Within PBE, orthorhombic ordered In<sub>0.5</sub>Ga<sub>0.5</sub>P<sub>0.5</sub>Sb<sub>0.25</sub>As<sub>0.25</sub> in Pmm2 (1/1 superlattice) (remark: doubtful) is found to have a Hill shear modulus of 31.04 GPa, a Hill-averaged Young's modulus of 78.32 GPa, a Poisson's ratio (Voigt–Reuss–Hill average) of 0.262, a Vickers hardness (empirical model) of 4.687 GPa, a longitudinal acoustic velocity (polycrystalline average) of 4.426 km s⁻¹ and a polycrystalline transverse sound velocity of 2.515 km s⁻¹.
Within PET-OMAD-S (machine-learned potential), orthorhombic Au<sub>2</sub>Cu<sub>2</sub>In<sub>3</sub>Sn in Pmm2 is found to have a formation energy from the elements of -0.1 eV per atom.